Computed values

Pb2HfTaO6 (space group Fm-3m, No. 225)
functional: MACE-MPA-0 (machine-learned potential)
incompressibility: 158 GPa

PtNi3Ge4 (space group Pm, No. 6)
functional: SevenNet-l3i5 (machine-learned potential)
incompressibility: 140 GPa

InSbSe2Te (space group R3m, No. 160)
functional: PET-OMAD-S+D3(BJ) (machine-learned potential)
incompressibility: 53 GPa

LiCl (space group P63mc)
functional: PBE+D3(BJ)
incompressibility: 27 GPa
experiment: LiCl (rock salt, Fm-3m): bulk modulus 29.53 GPa (295 K, isothermal, ultrasonic pulse)

LiAgGeS3 (space group P21, No. 4)
functional: PET-MAD-S 1.6 (machine-learned potential)
incompressibility: 42 GPa

Sc5In3N8 (space group Pmm2, No. 25)
functional: PET-OMat-S (machine-learned potential)
incompressibility: 180 GPa

Ag2Cu3InSn2 (space group Pm, No. 6)
functional: PET-MAD-S 1.6 (machine-learned potential)
incompressibility: 80 GPa

Pb8SnSiGe2 (space group I4/mmm)
functional: PET-OMat-S (machine-learned potential)
incompressibility: 39 GPa

Al2TeSe (space group R3m, No. 160)
functional: DFT-LDA
incompressibility: 30 GPa

rutile TiO2 (space group P42/mnm)
functional: DFT (PBEsol)
incompressibility: 227 GPa
experiment: bulk modulus 215.5 GPa (rutile, adiabatic, ultrasonic)

half-Heusler ScNiSb
functional: DFT (PBEsol)
incompressibility: 115 GPa

Cd2SSe (space group P-4m2, No. 115)
functional: Stillinger-Weber (force field)
incompressibility: 57 GPa